{"formula": "ordered Sc₀.₂In₀.₈N", "sg": "I-4m2, tetragonal", "xc": "PET-MAD-S 1.6 (machine-learned potential)", "cell volume per atom [Å³/atom]": 15.4}
{"formula": "AgHg₂GaSe₄", "sg": "I-42m, tetragonal", "xc": "HSE06", "effective mass of electrons [mₑ]": 0.05}
{"formula": "LuMn₂Si₂", "sg": "I4/mmm, tetragonal", "xc": "LDA+U", "calculated E_g [eV]": 0.00}
{"formula": "Sn2Pb2S3Se", "sg": "Cm", "xc": "PBEsol", "ΔE_f [eV/atom]": -0.51}
{"formula": "Rb2TlPO4", "sg": "Imm2", "case": "on the lattice of K2TlPO4", "xc": "evGW@r2SCAN", "calculated direct gap E_g,dir [eV]": 6.678}
{"formula": "TaIrSi", "sg": "F-43m, cubic", "xc": "AM05", "directional harmonic mean hole mass ⟨1/m_h*⟩⁻¹ [mₑ]": 0.696}
{"formula": "Nb₃Ru", "sg": "Immm, orthorhombic", "xc": "PBEsol", "cell volume per atom [Å³/atom]": 16.4}
{"formula": "In₂Al₃P₄Sb", "sg": "Cm, monoclinic", "xc": "evGW0@r2SCAN", "calculated E_g [eV]": 1.94}